Calculations on a neutral missing F atom in cubic LiF in Fm-3m, #225 (32-atom cell) with r2SCAN yield a total magnetic moment per cell of 1 μ_B and a maximum local spin moment of 0.011 μ_B.
With PBEsol, we obtain for O on the F site in trigonal TiInNaF6 in P312, #149 (1 in 18) a total magnetic moment per cell of 1 μ_B and a maximum local spin moment of 0.172 μ_B.
With PBEsol+U, we obtain for a neutral missing O atom (site 2 of 3) in monoclinic NiSe2O5 in C2/c, #15 (32-atom cell) a total magnetic moment per cell of 0.000 μ_B and a maximum local spin moment of 1.785 μ_B.
Calculations on neutral Hg on the Ag site (site 1 of 2) in tetragonal HgAg2I4 in I-4, #82 (35-atom cell) with r2SCAN yield a total magnetic moment per cell of 0.999 μ_B and a maximum local spin moment of 0.336 μ_B.
With LDA, we obtain for W on the In site in InSb-I (1 in 16) (remark: doubtful: the moment doesn't fit the electron count, so bands are partly filled on this k-mesh) a total magnetic moment per cell of 1.24 μ_B and a maximum local spin moment of 0.834 μ_B.
With B1WC, we obtain for a neutral missing La atom (next to 6 Se) in orthorhombic ordered La2S0.5Se2.5 in Immm, #71 (30-atom cell) (remark: doubtful) a total magnetic moment per cell of 0.003 μ_B and a maximum local spin moment of 0.001 μ_B.
Calculations on a neutral La vacancy (site 1 of 4) in La4Y2O9 in Cm (30-atom cell) with vdW-DF-cx yield a total magnetic moment per cell of 2.997 μ_B and a maximum local spin moment of 0.602 μ_B.
Calculations on a neutral I-on-Pb antisite (8-fold site) in Pb4F7I in Cmcm (24-atom cell) with r2SCAN (remark: doubtful: the cell's symmetry or starting geometry may have kept it from a lower structure) yield a total magnetic moment per cell of 3 μ_B and a maximum local spin moment of 1.554 μ_B.
With mTASK, we obtain for O on the N site (site 1 of 2) in monoclinic Ba2CN2BrI in Cm, #8 (1 in 8) a total magnetic moment per cell of 0.989 μ_B and a maximum local spin moment of 0.038 μ_B.
With r2SCAN, we obtain for Sb on the Ca site in orthorhombic Cu3CaO4 in Cmmm, #65 (1 in 4) (remark: doubtful: the moment doesn't fit the electron count, so bands are partly filled on this k-mesh) a total magnetic moment per cell of 3.737 μ_B and a maximum local spin moment of 0.545 μ_B.
Calculations on Ge on the Ga site in a sheet of GaSF (1 in 12) with r2SCAN yield a total magnetic moment per cell of 1 μ_B and a maximum local spin moment of 0.179 μ_B.
With PBEsol, we obtain for Au on the Co site in rhombohedral OsCoF6 in R-3, #148 (1 in 4) (remark: doubtful: two programs disagree under PBEsol) a total magnetic moment per cell of 18 μ_B.
Calculations on a neutral missing Hf atom (site 1 of 2) in rhombohedral Hf2InCuO6 in R3, #146 (40-atom cell) with rVV10 (remark: doubtful: the moment doesn't fit the electron count, so bands are partly filled on this k-mesh) yield a total magnetic moment per cell of 1.198 μ_B and a maximum local spin moment of 0.754 μ_B.
Calculations on Ge on the Sb site in hexagonal Sr3BSbO3 in P63/mmc, #194 (1 in 6) with r2SCAN+rVV10 yield a total magnetic moment per cell of 1 μ_B and a maximum local spin moment of 0.514 μ_B.
With HSEsol, we obtain for a neutral Eu vacancy in Eu2Sn2O7 in Fd-3m (44-atom cell) a total magnetic moment per cell of 39 μ_B and a maximum local spin moment of 5.968 μ_B.
Calculations on Si on the As site in monoclinic ordered CdGeP1.5As0.5 in C2, #5 (1 in 4) with PBEsol+D3(BJ) (remark: doubtful: the moment doesn't fit the electron count, so bands are partly filled on this k-mesh) yield a total magnetic moment per cell of 0.886 μ_B and a maximum local spin moment of 0.338 μ_B.
Calculations on Ga on the Mo site (site 2 of 2) in monoclinic Mo2Zn3O9 in P21/m, #11 (1 in 4) with r2SCAN yield a total magnetic moment per cell of 3 μ_B and a maximum local spin moment of 0.771 μ_B.
Calculations on a neutral missing N atom (next to 3 Ca and 3 Sn) in rhombohedral ordered CaSn0.75Ge0.25N2 in R-3m, #166 (32-atom cell) with r2SCAN+D3(BJ) (remark: doubtful) yield a total magnetic moment per cell of 0.156 μ_B and a maximum local spin moment of 0.010 μ_B.
With PBEsol, we obtain for a neutral Ir vacancy in Fr4IrO4 in C2/m (36-atom cell) (remark: not the ground state) a total magnetic moment per cell of 7.091 μ_B and a maximum local spin moment of 0.775 μ_B.
With rMS-RPBEl, we obtain for a neutral O interstitial in SnZnSe2 in Pmmn (32-atom cell) (remark: doubtful) a total magnetic moment per cell of 0.444 μ_B and a maximum local spin moment of 0.038 μ_B.
With HSE06, we obtain for a neutral O interstitial in FePd8 in I4/mmm (27-atom cell) (remark: doubtful) a total magnetic moment per cell of 20.49 μ_B.
Calculations on Bi substituting for Si in MgSiO3 post-perovskite in Cmcm (25% Bi) with PBEsol yield a total magnetic moment per cell of 1 μ_B and a maximum local spin moment of 0.374 μ_B.
Calculations on neutral S on the As site in monoclinic KAsS3 in P21, #4 (30-atom cell) with BLYP+D3(BJ) yield a total magnetic moment per cell of 1 μ_B and a maximum local spin moment of 0.350 μ_B.
Calculations on Fe on the Sn site in stannite SnCdCu2Se4 in I-42m, #121 (1 in 4) with r2SCAN yield a total magnetic moment per cell of 4 μ_B and a maximum local spin moment of 3.589 μ_B.
With optB86b-vdW+U, we obtain for the neutral H interstitial in monoclinic V2O5 in Cc, #9 (28-atom cell) a total magnetic moment per cell of 1 μ_B and a maximum local spin moment of 0.796 μ_B.
With PBEsol, we obtain for P on the Te site in trigonal ordered Mg0.5Cd0.5S0.75Te0.25 in P3m1, #156 (1 in 4) (remark: doubtful: the moment doesn't fit the electron count, so bands are partly filled on this k-mesh) a total magnetic moment per cell of 0.556 μ_B and a maximum local spin moment of 0.128 μ_B.
With MN15, we obtain for N substituting for O (site 1 of 3) in ScAg3As2O8 in C2/m (1 in 16) a total magnetic moment per cell of 1 μ_B and a maximum local spin moment of 0.581 μ_B.
Calculations on a neutral missing N atom (site 1 of 8) in monoclinic ordered In0.25Ga0.25Al0.5N in Pm, #6 (32-atom cell) with r2SCAN+D4 (remark: doubtful: the moment doesn't fit the electron count, so bands are partly filled on this k-mesh) yield a total magnetic moment per cell of 0.878 μ_B and a maximum local spin moment of 0.052 μ_B.
With optB88-vdW, we obtain for Re on the Ta site in β-TaLi3O4 in C2/c, #15 (1 in 4) a total magnetic moment per cell of 1.999 μ_B and a maximum local spin moment of 1.464 μ_B.
With PBEsol, we obtain for Mn on the Al site in orthorhombic AlGaNP in Pmn21, #31 (25% Mn) (remark: doubtful: the moment doesn't fit the electron count, so bands are partly filled on this k-mesh) a total magnetic moment per cell of 2.563 μ_B and a maximum local spin moment of 2.166 μ_B.
Calculations on a neutral missing Cd atom in rhombohedral NiCdC2O6 in R-3, #148 (40-atom cell) with r2SCAN yield a total magnetic moment per cell of 6 μ_B and a maximum local spin moment of 1.667 μ_B.
With LDA, we obtain for Te on the Cl site in tetragonal CaCs2Cl2I2 in I4/mmm, #139 (1 in 10) a total magnetic moment per cell of 1 μ_B and a maximum local spin moment of 0.655 μ_B.